Calculated properties

| Crystal | Space group | Method | Result |
|---|---|---|---|
| CoNi$_{14}$Al | Amm2, No. 38 | r2SCAN + spin-orbit coupling | MAE/V 0.050 MJ/m³; magnetocrystalline anisotropy energy 0.0035 meV per magnetic atom |
| Y$_2$Co$_5$Ni$_{12}$ | R-3m, No. 166 | r2SCAN + spin-orbit coupling | MAE/V -0.10 MJ/m³; magnetocrystalline anisotropy energy -0.0091 meV per magnetic atom |
| CrFe$_2$Pd$_8$ | C2/m, No. 12 | r2SCAN + spin-orbit coupling | MAE/V 0.65 MJ/m³ |
| MnCo$_5$ | C2/m, No. 12 | r2SCAN + spin-orbit coupling | MAE/V 0.62 MJ/m³; magnetocrystalline anisotropy energy 0.044 meV per magnetic atom; magnetic anisotropy field H$_K$ 0.71 T; hardness parameter κ 0.40; upper limit of the energy product 842 kJ/m³ |
| Pd$_2$PtAu | R-3m, No. 166 | r2SCAN + spin-orbit coupling | MAE/V -1.67 MJ/m³; magnetocrystalline anisotropy energy -0.22 meV per magnetic atom |
| RbEuSb | P4/nmm, No. 129 | r2SCAN + spin-orbit coupling | MAE/V 0.32 MJ/m³; magnetocrystalline anisotropy energy 0.25 meV per magnetic atom |
| K2Co3Se4 | Fmmm | r2SCAN + spin-orbit coupling | MAE/V 0.066 MJ/m³; magnetocrystalline anisotropy energy 0.028 meV per magnetic atom |
| CaMnAl$_4$ | Pmma, No. 51 | r2SCAN + spin-orbit coupling | MAE/V 0.017 MJ/m³; magnetocrystalline anisotropy energy 0.011 meV per magnetic atom; magnetic anisotropy field H$_K$ 0.16 T; hardness parameter κ 0.55 |